Simulation summary

Formula, Space group, System, Functional, Result
ZrNa2GeO5, P21/c, -, HSE06, calculated band gap 5.22 eV
BiPt9Mn2, P4/mmm, -, r2SCAN, energy of formation -0.35 eV/atom
Al3Pd4Si, R3, -, r2SCAN, interband ε2 (3 eV) 16; interband ε2 (5 eV) 6.8
N2H8V3O8, P4bm, -, r2SCAN+U+rVV10, density 2.46 g/cm³
Zn3RhBa3, C2/m, -, r2SCAN, "electrons per atom (filled shells, Ba 5p) 6.0; band centre from the Fermi level (filled shells, Ba 5p) -14.12 eV; electrons per atom (filled shells, Rh 4d) 9.0; band centre from the Fermi level (filled shells, Rh 4d) -1.84 eV; electrons per atom (filled shells, Zn 3d) 10; band centre from the Fermi level (filled shells, Zn 3d) -7.26 eV"
ZnInSnCl5, C2/c, -, r2SCAN+rVV10, energy above hull 75 meV/atom; cohesive energy 2.98 eV/atom; density 3.37 g/cm³; formation energy with spin-orbit coupling -1.183 eV/atom
Ir2NiCr, I4/mmm, 193Ir Mössbauer spectrum, r2SCAN, isomer shift against Ir metal (Ir) 0.99 mm/s
V4FePt5, P4/mmm, -, r2SCAN, nearest neighbours (V–Pt) 2.67 Å; nearest neighbours (Fe–Fe) 2.69 Å; nearest neighbours (Pt–Pt) 2.69 Å; nearest neighbours (V–V) 2.69 Å
AlInRh4Fe2, P4/mmm, -, r2SCAN, colour CIELAB (L*) 80; colour CIELAB (a*) -1; colour CIELAB (b*) -2; colour CIELAB (C*) 2
RhNb6Sb, Pm-3, -, r2SCAN, interband ε2 (3 eV) 17; interband ε2 (5 eV) 10
YCo2GeN, Cmcm, -, r2SCAN, mean Bader basin volume (Y) 13.5 Å³; mean Bader basin volume (Co) 12.3 Å³; mean Bader basin volume (Ge) 16.2 Å³; mean Bader basin volume (N) 12.2 Å³
SnGa2Sc6, Immm, -, r2SCAN, states at the Fermi level per eV per atom of its element (Sc 3d) 1.07; states at the Fermi level per eV per atom of its element (Ga 4s) 0.008; states at the Fermi level per eV per atom of its element (Ga 4p) 0.19; states at the Fermi level per eV per atom of its element (Sn 5s) 0.006; states at the Fermi level per eV per atom of its element (Sn 5p) 0.086